Task: estimate the RPBE on rescaled rev-vdW-DF2 geometries result for Si substituting for one Rh atom at a depth of 2.3 Å in Al/Rh-terminated RhAl(110) (remark: the same calculation in rev-vdW-DF2 missed its lab check on pure metals; metastable, as a structure with a displaced host atom lies lower).
Answer: E_f(Si_Rh) with respect to solid Si and Rh 2.57 eV and segregation energy E_seg with respect to the same type of site at a depth of 4.3 Å (negative if this site is favoured) -0.81 eV

Task: estimate the ωB97M-V//ωB97X-D3(BJ) result for gaseous W(CO)4 (name: tetracarbonyltungsten).
Answer: ΔE_relax (cation, neutral geometry → cation geometry) -0.23 eV and E(anion//anion) − E(anion//neutral) -0.12 eV